DFT results

With DFT-PBEsol, we obtain for KRbNa2ZrS3Se [Cm] (remark: doubtful: the cell and its end members may not have kept one structure) a mixing energy relative to Rb₂Na₂ZrS₃Se and K₂Na₂ZrS₃Se in the P1 structure of -1.387 meV atom⁻¹.